{"compound": "PbSi3C2Ge2", "space_group": "Cmm2", "method": "DFT (PBE)", "calculated electronic band gap [eV]": 0.0}